First-principles data

r2SCAN+rVV10 predicts that wurtzite ZnO co-doped with Na (25% of cation sites) and Al (25% of cation sites) (relaxed lattice parameters and positions (zero stress), one Zn₂₄Na₁₂Al₁₂O₄₈ SQS, no configurational averaging) has a mean Zn charge state from Bader partitioning, positive for electron loss of 1.28 e, a mean Na charge state from Bader partitioning, positive for electron loss of 0.86 e, a mean Al charge state from Bader partitioning, positive for electron loss of 2.56 e and a mean O charge state from Bader partitioning, positive for electron loss of -1.49 e.